Calculated properties

r2SCAN-D4/SMD//B3LYP-D4 gives the aqueous cleavage of the Si-Ge bond of Si(GeH3)(OH)2-GeH3 (a cluster model of SiGe) by water (no further explicit waters, etchant at 1 mol/L, direct path with no adduct) (remark: this method missed its lab check) a complexation free energy at 25 °C (reactant complex minus separated reactants) of 2.6 kJ mol⁻¹, a G(TS) − G(separated reactants) at 25 °C for forming Si-O, breaking Si-Ge and transferring H of 123.1 kJ mol⁻¹ and a relative Gibbs energy of the post-reaction complex (25 °C, separated reactants as zero) of -85.9 kJ mol⁻¹.

ωB97M-V/SMD//B3LYP-D4 gives HF/HCl etching of the Si–O bond of Si(OH)2–O in the cyclic cluster Si(OH)2O(SiH2O)2 modelling strained SiO2, in aqueous solution (1 M pre-complexed etchant, +3 explicit H2O, associative route) (remark: this method missed its lab check) a complexation free energy at 25 °C (reactant complex minus separated reactants) of 19.2 kJ mol⁻¹, an activation free energy ΔG‡ from the isolated reactants to TS1 at 25 °C (H transfer with formation of the Si-F bond) of 58.9 kJ mol⁻¹, a Gibbs free energy of the first intermediate (adduct) relative to the separated reactants at 25 °C of 31.7 kJ mol⁻¹, a Gibbs energy ΔG of the 2nd intermediate (addition complex) relative to the infinitely separated reactants at 25 °C of 46.1 kJ mol⁻¹ and a relative Gibbs energy of the post-reaction complex (25 °C, separated reactants as zero) of -11.8 kJ mol⁻¹.

r2SCAN-D4/SMD//B3LYP-D4 gives the aqueous cleavage of the Ge-Ge bond of Ge(GeH3)(OH)2-GeH3 (a cluster model of germanium) by HF (4 further explicit waters, etchant at 1 mol/L, associative path) (remark: this method missed its lab check) a complexation free energy at 25 °C (reactant complex minus separated reactants) of 10.7 kJ mol⁻¹, a Gibbs free energy of the first intermediate (adduct) relative to the separated reactants at 25 °C of 40.3 kJ mol⁻¹, a G(TS2) − G(separated reactants) for the Ge–Ge bond-breaking step at 25 °C of 121.4 kJ mol⁻¹, a ΔG(separated reactants → Int2) at 25 °C, with the bond cleaved and a new substituent on the central atom of 114.1 kJ mol⁻¹ and a relative Gibbs energy of the post-reaction complex (25 °C, separated reactants as zero) of 0.1 kJ mol⁻¹.

r2SCAN-D4/SMD//B3LYP-D4 gives the aqueous cleavage of the Zn-O bond of Zn(OH)(H2O)2-OIn(OH)2(H2O) (a cluster model of an oxide of In, Ga, Zn or Sn, such as IGZO or ITO) by HF with H3O⁺ (via initial addition of the incoming ligand to the metal, 1 M etchant as a preformed complex, 3 added explicit waters) (remark: this method missed its lab check; includes the metal's uptake of water; the metal may hold too few waters; forms with a further bridge, which can be much lower, were left out) a complexation free energy at 25 °C (reactant complex minus separated reactants) of -103.5 kJ mol⁻¹, a Gibbs free energy of the first transition state (Zn-F bond formation) relative to the separated reactants at 25 °C of -97.3 kJ mol⁻¹, a free energy of the second transition state (Zn–O bond breaking) relative to the isolated reactants at 25 °C of -82.1 kJ mol⁻¹ and a relative Gibbs energy of the post-reaction complex (25 °C, separated reactants as zero) of -96.6 kJ mol⁻¹.

ωB97M-V/C-PCM//B3LYP-D4 predicts that Ga–O bond cleavage in GaCl2(H2O)-OGa(OH)2(H2O) (a cluster model of Ga2O3) by H2O2 in aqueous solution with the reagent's O–O bond left intact (explicit solvation by 3 further H2O, 1 mol dm⁻³ etchant, mechanism in which the metal first coordinates the new ligand) (remark: this method missed its lab check; includes the metal's uptake of water; the metal may hold too few waters; forms with a further bridge, which can be much lower, were left out) has a complexation free energy at 25 °C (reactant complex minus separated reactants) of -8.6 kJ mol⁻¹, an activation free energy ΔG‡ from the isolated reactants to TS1 at 25 °C (H transfer with formation of the Ga-O bond) of 2.1 kJ mol⁻¹, a Gibbs free energy of the intermediate (bond intact, new non-water ligand on the metal) relative to the separated reactants at 25 °C of -7.9 kJ mol⁻¹, a free energy of the second transition state (Ga–O bond breaking) relative to the isolated reactants at 25 °C of 18.0 kJ mol⁻¹ and a relative Gibbs energy of the post-reaction complex (25 °C, separated reactants as zero) of 6.8 kJ mol⁻¹.

ωB97M-V/SMD//B3LYP-D4 predicts that the aqueous cleavage of the Si-Si bond of Si(SiH3)2F-SiH3 (a cluster model of silicon) by F⁻ with NH4⁺ (3 further explicit waters, etchant at 1 mol/L, its parts already together, associative path) (remark: this method missed its lab check) has a complexation free energy at 25 °C (reactant complex minus separated reactants) of 2.4 kJ mol⁻¹, a Gibbs free energy of the first transition state (Si-F bond formation) relative to the separated reactants at 25 °C of 48.7 kJ mol⁻¹, a Gibbs free energy of the first intermediate (adduct) relative to the separated reactants at 25 °C of 3.1 kJ mol⁻¹, a ΔG(separated reactants → Int2) at 25 °C, with the bond cleaved and a new substituent on the central atom of 67.3 kJ mol⁻¹, a relative Gibbs energy of TS3 at 25 °C (Si-O bond formation and H transfer, separated reactants = 0) of 75.4 kJ mol⁻¹ and a relative Gibbs energy of the post-reaction complex (25 °C, separated reactants as zero) of -87.4 kJ mol⁻¹.

LC-ωPBE-D3(BJ)/SMD//B3LYP-D4 predicts that the wet-chemical oxidation of the Si-H bond of edge Si(OH)-H on an H-capped Si₁₀ cluster approximating a Si(100) surface, by H2O2 with added HF, in water (3 extra explicit H2O, preassociated etchant at 1 mol/L, multistep oxidation) (remark: this method missed its lab check) has a complexation free energy at 25 °C (reactant complex minus separated reactants) of 24.7 kJ mol⁻¹, a Gibbs free energy of the first transition state (Si-O bond formation and 2 H transfers) relative to the separated reactants at 25 °C of 70.3 kJ mol⁻¹, a Gibbs free energy of the intermediate (adduct) relative to the separated reactants at 25 °C of 58.5 kJ mol⁻¹, a G(TS2) − G(separated reactants), H–O forming, Si–H breaking, O–O breaking, 2 H transfers, 25 °C of 115.4 kJ mol⁻¹ and a relative Gibbs energy of the post-reaction complex (25 °C, separated reactants as zero) of -427.3 kJ mol⁻¹.

ωB97M-V/SMD//B3LYP-D4 gives H3O⁺-mediated In–N bond hydrolysis in In(OH)F(H2O)–NHIn(OH)2(H2O) (InN cluster model) in aqueous solution (3 extra explicit H2O, [etchant] = 1 M, hydrolysis pathway) (remark: this method missed its lab check; includes the metal's uptake of water; the metal may hold too few waters; forms with a further bridge, which can be much lower, were left out) a complexation free energy at 25 °C (reactant complex minus separated reactants) of -77.0 kJ mol⁻¹, a Gibbs free energy of the TS relative to separated reactants, In-N cleavage with H transfer, at 25 °C of 2.7 kJ mol⁻¹ and a relative Gibbs energy of the post-reaction complex (25 °C, separated reactants as zero) of -88.5 kJ mol⁻¹.

r2SCAN-D4/SMD//B3LYP-D4 predicts that Si(OSiH3)2(SiH3)-H + HF2⁻ + NH4⁺ (aq), Si-H bond cleavage (Si native oxide cluster model) (1 M pre-complexed etchant, +3 explicit H2O, associative route) (remark: this method missed its lab check) has a complexation free energy at 25 °C (reactant complex minus separated reactants) of 30.6 kJ mol⁻¹, a Gibbs free energy of the first transition state (Si-F bond formation) relative to the separated reactants at 25 °C of 42.5 kJ mol⁻¹, a Gibbs free energy of the intermediate (adduct) relative to the separated reactants at 25 °C of 34.5 kJ mol⁻¹, a ΔG‡ of TS2 (Si–H scission with H transfer, 25 °C) measured from the separated reactants of 47.2 kJ mol⁻¹ and a relative Gibbs energy of the post-reaction complex (25 °C, separated reactants as zero) of -91.0 kJ mol⁻¹.

r2SCAN-D4/SMD//B3LYP-D4 gives H2SO4-induced splitting of Ga(OH)2(H2O)-OGa(OH)2(H2O) (Ga2O3 model cluster) at its Ga–O bond under aqueous conditions (via initial addition of the incoming ligand to the metal, 1 M etchant as a preformed complex, 3 added explicit waters) (remark: this method missed its lab check; includes the metal's uptake of water; the metal may hold too few waters; forms with a further bridge, which can be much lower, were left out) a complexation free energy at 25 °C (reactant complex minus separated reactants) of -67.1 kJ mol⁻¹, a Gibbs free energy of the first transition state (Ga-O bond formation) relative to the separated reactants at 25 °C of -46.9 kJ mol⁻¹, a Gibbs free energy of the intermediate (bond intact, new non-water ligand on the metal) relative to the separated reactants at 25 °C of -80.9 kJ mol⁻¹, a free energy of the second transition state (Ga–O bond breaking and hydrogen transfer) with respect to the isolated reactants at 25 °C of -29.2 kJ mol⁻¹ and a relative Gibbs energy of the post-reaction complex (25 °C, separated reactants as zero) of -72.9 kJ mol⁻¹.

DLPNO-CCSD(T)/CBS//B3LYP-D4 plus ωB97M-V/SMD solvation predicts that the aqueous oxidation of the Si-Si bond of SiH2(NH2)-SiH3 (a cluster model of silicon-rich nitride) by H2O2 (3 additional explicit water molecules, 1 M etchant, stepwise oxidation) (remark: this method missed its lab check) has a complexation free energy at 25 °C (reactant complex minus separated reactants) of 23.0 kJ mol⁻¹, a relative Gibbs free energy of Int1 (bond unbroken, 25 °C, separated reactants = 0) of 57.5 kJ mol⁻¹, a ΔG(TS2) relative to separated reactants at 25 °C, Si–O forms and Si–O breaks of 69.7 kJ mol⁻¹, a Gibbs energy ΔG of the 2nd intermediate (addition complex) relative to the infinitely separated reactants at 25 °C of -11.4 kJ mol⁻¹, a Gibbs energy of the third transition state relative to the separated reactants (2 Si-O bonds form, Si-Si breaks and O-O breaks, 25 °C) of 38.4 kJ/mol and a relative Gibbs energy of the post-reaction complex (25 °C, separated reactants as zero) of -550.9 kJ mol⁻¹.

r2SCAN-D4/SMD//B3LYP-D4 predicts that the splitting of the silicon–oxygen bond in Si(OH)3-OH by an F⁻ ion in water (1 M etchant, no further explicit water, associative path) (remark: this method missed its lab check; with so few waters the separated reactants lie too high, so the etchant seems too reactive) has a complexation free energy at 25 °C (reactant complex minus separated reactants) of -49.3 kJ mol⁻¹, a Gibbs free energy of the first transition state (Si-F bond formation) relative to the separated reactants at 25 °C of -29.7 kJ mol⁻¹, a Gibbs free energy of the intermediate (adduct) relative to the separated reactants at 25 °C of -53.1 kJ mol⁻¹, a free energy of the second transition state (Si–O bond breaking and hydrogen transfer) with respect to the isolated reactants at 25 °C of 5.1 kJ mol⁻¹ and a relative Gibbs energy of the post-reaction complex (25 °C, separated reactants as zero) of -49.3 kJ mol⁻¹.

DLPNO-CCSD(T)/CBS//B3LYP-D4 plus ωB97M-V/SMD solvation gives the aqueous cleavage of the Si-C bond of SiF3-CH=CH2 (a cluster model of a low-k film, as made or after a plasma) by water (associative route in pure H₂O, 3 explicit waters in addition to the reactants) (remark: this method missed its lab check) a complexation free energy at 25 °C (reactant complex minus separated reactants) of 31.9 kJ mol⁻¹, a Gibbs free energy of the first transition state (Si-O bond formation) relative to the separated reactants at 25 °C of 36.8 kJ mol⁻¹, a Gibbs free energy of the first intermediate (adduct) relative to the separated reactants at 25 °C of 28.3 kJ mol⁻¹, a ΔG(separated reactants → TS2) at 25 °C (H transfer) of 31.8 kJ mol⁻¹, a Gibbs energy ΔG of the 2nd intermediate (addition complex) relative to the infinitely separated reactants at 25 °C of 33.1 kJ mol⁻¹ and a Gibbs energy of the third transition state relative to the separated reactants (Si-O forms, Si-C breaks and 2 H transfers, 25 °C) of 134.1 kJ/mol.

ωB97M-V/SMD//B3LYP-D4 predicts that the scission of the B–O bond in the borosilicate glass model cluster B(OH)2-OSi(OH)3 by aqueous HF2⁻ (1 M etchant, no further explicit water, associative path) (remark: this method missed its lab check; with so few waters the separated reactants lie too high, so the etchant seems too reactive) has a complexation free energy at 25 °C (reactant complex minus separated reactants) of -11.1 kJ mol⁻¹, an activation free energy ΔG‡ from the isolated reactants to TS1 at 25 °C (H transfer with formation of the B-F bond) of 18.6 kJ mol⁻¹, a Gibbs free energy of the intermediate (adduct) relative to the separated reactants at 25 °C of -12.8 kJ mol⁻¹, a free energy of the second transition state (B–O bond breaking and hydrogen transfer) with respect to the isolated reactants at 25 °C of 42.8 kJ mol⁻¹ and a relative Gibbs energy of the post-reaction complex (25 °C, separated reactants as zero) of -31.1 kJ mol⁻¹.

ωB97M-V/SMD//B3LYP-D4 gives H3O⁺-promoted hydrolysis in water of the Hf-O bond in Hf(OSiH3)2(OH)-OSiH3, a cluster model of hafnium silicate (3 extra explicit H2O, [etchant] = 1 M, hydrolysis pathway) (remark: this method missed its lab check; includes the metal's uptake of water; the metal may hold too few waters; forms with a further bridge, which can be much lower, were left out) a complexation free energy at 25 °C (reactant complex minus separated reactants) of -68.6 kJ mol⁻¹, a G(TS) − ΣG(isolated reactants) for Hf–O bond cleavage at 25 °C of -12.3 kJ mol⁻¹ and a relative Gibbs energy of the post-reaction complex (25 °C, separated reactants as zero) of -31.5 kJ mol⁻¹.

ωB97M-V/C-PCM//B3LYP-D4 gives the aqueous cleavage of the Si-O bond of Si(OSi(OH)3)F2-OSi(OH)3 (a cluster model of SiO2) by water (helped by H3PO4) (associative pathway, 3 additional explicit waters, etchant concentration 1 mol/L) (remark: this method missed its lab check) a complexation free energy at 25 °C (reactant complex minus separated reactants) of 0.9 kJ mol⁻¹, a Gibbs free energy of the first transition state (Si-O bond formation) relative to the separated reactants at 25 °C of 45.1 kJ mol⁻¹, a Gibbs free energy of the first intermediate (adduct) relative to the separated reactants at 25 °C of 41.6 kJ mol⁻¹, a ΔG(separated reactants → TS2) at 25 °C (H transfer) of 60.0 kJ mol⁻¹, a Gibbs energy ΔG of the 2nd intermediate (addition complex) relative to the infinitely separated reactants at 25 °C of 38.7 kJ mol⁻¹ and a Gibbs free energy change for forming the third intermediate (adduct) from the isolated reactants at 25 °C of 37.7 kJ mol⁻¹.